{"formula": "tetrafluorophosphorane", "sg": "Cmcm, #63", "xc": "a search for other structures (r2SCAN+rVV10, from learned potentials' guesses)", "energy of the lowest competing structure found in a search relative to this crystal [meV/atom]": 0.0}
{"formula": "CaCuP3", "sg": "P2_12_12_1, #19", "xc": "a search for other structures (r2SCAN, from learned potentials' guesses)", "energy of the lowest competing structure found in a search relative to this crystal [meV/atom]": 16}
{"formula": "BeTiBO4", "sg": "Pnma", "xc": "a search for other structures (r2SCAN, from learned potentials' guesses)", "energy of the lowest competing structure found in a search relative to this crystal [meV/atom]": -103}
{"formula": "Be4Ti2O7", "sg": "Cmc2_1, #36", "xc": "a search for other structures (r2SCAN, from learned potentials' guesses)", "energy of the lowest competing structure found in a search relative to this crystal [meV/atom]": -28}
{"formula": "Ti2B3O8", "sg": "C2, #5", "xc": "a search for other structures (r2SCAN+U, from learned potentials' guesses)", "energy of the lowest competing structure found in a search relative to this crystal [meV/atom]": 30}
{"formula": "Ba2LaPN4", "sg": "P2_1/m, #11", "xc": "a search for other structures (r2SCAN, from learned potentials' guesses)", "energy of the lowest competing structure found in a search relative to this crystal [meV/atom]": -29}
{"formula": "Li2PdH3", "sg": "Immm, #71", "xc": "a search for other structures (r2SCAN, from learned potentials' guesses)", "energy of the lowest competing structure found in a search relative to this crystal [meV/atom]": -5}
{"formula": "SrCuP3", "sg": "P2_12_12_1, #19", "xc": "a search for other structures (r2SCAN, from learned potentials' guesses)", "energy of the lowest competing structure found in a search relative to this crystal [meV/atom]": 19}